Task: estimate the RPBE result for Si on Ge's site next to Si on Ge's site in diamond-cubic Ge (Fd-3m) (at the measured lattice, charge 0, D3d symmetry).
Answer: silicon–silicon bond distance in the defect centre (cell of 64 sites, Brillouin zone sampled at one point) 2.360 angstrom

Task: estimate the DFT-LDA result for antipolar orthorhombic (Pbca) HfO2 with Al on 12.5% of the cation sites and compensating vacancies on 3.12% of the O sites (clamped to the polar phase's (111) plane at 0% biaxial strain, in its own lowest orientation, one quasi-random Hf28Al4O62 cell) (remark: not checked against measurements; a more distorted form of the stress-free polar phase is lower).
Answer: ΔE vs. polar Pca21 film -4.3 meV per formula unit

Task: estimate the r2SCAN+rVV10 result for the reaction Si-O + NH3 → Si-NH2 + H-O of one molecule with one Si-O bond in Hf2Si2O5N2 in the amorphous state (at one 1.65 Å bond picked as typical, with the attacked Si bonded to 2 O and 2 N, and the leaving O to 1 Si and 2 Hf at angles of 85° and 133° to the bond, at the transition state) (remark: a learned potential made the glass; other bonds change too; the highest of 2 saddles; a higher saddle may lie on the way).
Answer: net Bader charge of the silicon atom under attack 3.12 e, Bader charge on the leaving O atom -1.45 e, q_Bader(N of the molecule) -1.35 e and AIM charge on the hydrogen atom being transferred 0.67 e

Q: What does r2SCAN meta-GGA give for a Ga atom (bonded to 4 O; 3.40 Å from the defect) at an O vacancy holding one H (charge -1; as H on metal; the missing O was bonded to 1 In and 2 Ga; nearest metals Ga at 1.4 Å, Ga at 1.6 Å, In at 2.4 Å, Ga at 2.8 Å and Ga at 3.4 Å) in amorphous oxide of In and Ga in the atomic ratio 1:5 (remark: such values missed their lab check; a learned potential made the glass; metals trap two of the electrons, and in HSE06 such forms are almost never as stable as charge +1)?
A: The C_Q (e²qQ/h) of ⁷¹Ga is 10.6 MHz and the EFG tensor asymmetry is 0.71.